Computed values

compound, case, theory, remark, vibrational frequency in the harmonic approximation [cm⁻¹]
"hydroxylated α-cristobalite SiO2(101) (single silanols, 4.9 OH/nm²)", "band of the bend of OH bonded to Ge (one mode per cell) at the reacting site before the step Ge-O-H* + HfCl4 → Ge-O-HfCl3* + HCl (earlier: GeCl4 binds at O-H and loses Cl as HCl, then H2O replaces the grafted group's Cl with OH, releasing HCl (three times)), computational cell 1.6 nm² in area", r2SCAN+rVV10, such values missed their lab check in r2SCAN+rVV10, 1275